{"formula": "Ni2GeSi", "sg": "#31", "case": "(100) facet, 6.8 Å film", "xc": "DFT (PBE)", "surface energy γ [J/m2]": 1.57}
{"formula": "Si3CGe2", "sg": "#44", "case": "(100) facet, 7.2 Å film", "xc": "PET-MAD-S 1.6 (machine-learned potential)", "surface energy γ [J/m2]": 1.20}
{"formula": "face-centered cubic Pd", "case": "(001) facet, 7.8 Å film", "xc": "DFT (r2SCAN)", "surface energy γ [J/m2]": 1.76, "measured": "Pd (fcc, Fm-3m): mean surface energy = 2.1 J/m²"}
{"formula": "intermetallic TaNiAl2", "sg": "#119", "case": "(100) facet, 7.6 Å film", "xc": "DFT (LDA)", "remark": "doubtful: it includes the strain energy of another functional's geometry", "surface energy γ [J/m2]": 2.20}
{"formula": "NaCl-type CaSe", "case": "(001) facet, 11.8 Å film", "xc": "PET-MAD-S 1.6 (machine-learned potential)", "surface energy γ [J/m2]": 0.44}
{"formula": "intermetallic Co2NiAl", "sg": "#139", "case": "(100) facet, 5.3 Å film", "xc": "SevenNet-0 (machine-learned potential)", "surface energy γ [J/m2]": 2.14}
{"formula": "CaBi2", "sg": "Cmcm", "case": "(001) surface, 9.1 Å film", "xc": "revPBE+D3(BJ)", "remark": "doubtful: it includes the strain energy of another functional's geometry", "surface energy γ [J/m2]": 0.92}
{"formula": "copper oxide Cu2O", "sg": "#224", "case": "(111) facet, 7.5 Å film", "xc": "PET-OMAD-S (machine-learned potential)", "surface energy γ [J/m2]": 0.87}